| crystal | space group | method | remark | net spin moment [μB per atom] | experiment |
|---|---|---|---|---|---|
| rubidium copper indium bromide Rb₂CuInBr₆ | Fm-3m, #225 | HSEsol | - | 0.00 | - |
| K2SrTa2O7 | I4/mmm | r²SCAN+rVV10 | - | 0.00 | - |
| lithium yttrium titanium oxide LiYTiO₄ | P4/nmm, #129 | r²SCAN | - | 0.00 | - |
| normal spinel magnesium aluminium oxide | - | r²SCANh | - | 0.00 | - |
| VRh₂Zn intermetallic | I4/mmm, #139 | r²SCAN | - | 0.00 | - |
| barium oxide chloride (Ba₄OCl₆) | P6₃mc, #186 | r²SCAN+rVV10 | - | 0.00 | - |
| sodium beryllium boride NaBeB₆ | R-3m, #166 | PBE | - | 0.00 | - |
| LuSc3(BO3)4 | R32 | PBE | - | 0.00 | - |
| Cs2Ag2TiS4 | P42/mcm | r²SCAN+rVV10 | - | 0.00 | - |
| sodium ruthenium fluoride NaRuF₆ | F-43m, #216 | r²SCAN | - | 0.00 | - |
| Th₂CuGa₆ intermetallic | Fm-3m, #225 | r²SCAN | - | 0.00 | - |
| lutetium boride LuB | R-3m, #166 | PBE | - | 0.00 | - |
| raspite (PbWO4) | P21/c | r²SCAN | - | 0.00 | - |
| ScMnBi₂ intermetallic | Pmma, #51 | r²SCAN | - | 1.02 | - |
| RhOBr | Pmmn, #59 | r²SCAN+D4 | - | 0.00 | - |
| sodium cadmium sulfide Na₆Cd₂S₅ | Imm2, #44 | r²SCAN | - | 0.00 | - |
| MnCrO4 | Cmcm | PBE+U | - | 0.00 | Mn0.5Cr0.5O2 (alloy, orthorhombically distorted rutile, CaCl2 type, Pnnm): saturation moment per atom = 0.107 μB |
| LiBe₂BC₂ | I4/mmm, #139 | r²SCAN | - | 0.00 | - |
| trinickel tellurate (Ni₃TeO₆) | P1, #1 | r²SCAN+U | the magnetic order is undecided | 0.05 | - |
| calcium silver silicide Ca₂AgSi₃ | Fmmm, #69 | PBE | - | 0.00 | - |
| B2 LiMg | - | r²SCAN | - | 0.00 | - |
| strontium nickel aluminum oxide Sr₂NiAl₂O₇ | P-42₁m, #113 | r²SCAN | - | 0.00 | - |
| Co3VO6 | R3 | r²SCAN+U | - | 0.00 | - |
| La2CuFeO6 | R-3 | r²SCAN | - | 0.30 | - |